Simulation summary

DFT (PBEsol) predicts that PtPdGe2 (space group Pmc21) has a V/N of 16.0 Å3/atom.
DFT (PBEsol) gives Sr2CeWS6 (space group P4/mmm) (on the lattice of Ba2CeWS6) (remark: doubtful) a near-Fermi-level density of states (DOS, window half-width ≈ 0.2 eV) of 0.517 states/eV per atom.
non-SCC DFTB+LJ (tight binding) gives h-BN (space group P63/mmc) (+3% biaxial strain in the (0001) plane) (remark: doubtful) a m_h* (harmonic average over directions) of 1.077 m₀.
revPBE predicts that fcc Fe (remark: not the ground state; doubtful: it includes the strain energy of another functional's geometry) has an energy with respect to the hexagonal close-packed structure of 41.33 meV per atom.